Simulation summary

Formula & Space group & System & Functional & Result \\
\hline
iron titanium oxide FeTi$_{2}$O$_{5}$ & C2/c, #15 & - & r2SCAN & computed band gap 0.54 eV \\
orthorhombic-I ZrO$_{2}$ & Pbca, #61 & - & r2SCAN0 & net moment 0.00 μB per atom \\
magnesium titanium tin oxide Mg$_{16}$TiSn$_{15}$O$_{48}$ & R3, #146 & - & r2SCANh & net moment 0.00 μB per atom \\
CaIrO3-type MgGeO$_{3}$ & - & Zn$_\text{i}$ & the study of a defect (r2SCAN, against HSE06's band edges) & defect's formation energy in mid-gap, under the growth that favours it 3.95 eV; interstitial's formation energy in mid-gap, from its element 3.17 eV \\
Cu$_{10}$Cd$_{3}$Zn$_{2}$Sn$_{5}$S$_{20}$ & C2, #5 & - & the study of doping limits (r2SCAN, against HSE06's band edges) & n-type doping limit below the conduction-band bottom 0.34 eV; p-type doping limit above the valence-band top 0.24 eV \\
lead zinc nickel oxide PbZn$_{3}$Ni$_{36}$O$_{40}$ & P-1, #2 & - & HSE06 & energy of formation -1.42 eV per atom \\
mercury antimonide Hg$_{2}$Sb$_{3}$ & P-31m, #162 & - & r2SCAN+rVV10 & net moment 0.00 μB per atom \\
CuB2C8N8 & C2/m & - & r2SCAN+rVV10 & energy of formation 0.32 eV per atom \\
CaLa8Ir4 & C2/m & neutral La vacancy & r2SCAN & change of the net moment by a vacancy 0.17 μB \\
intermetallic Ni$_{5}$Cu$_{3}$ & R-3m, #166 & - & r2SCAN & volume 10.8 Å³ per atom \\
GdNi9In2 & P4/mbm & - & r2SCAN & bulk modulus 155 GPa \\
CuPt-ordered Ga$_{0.5}$Al$_{0.5}$As & R3m, #160 & V$_\text{Ga}^{×}$ & PBEsol & change of the net moment by a vacancy 0.00 μB \\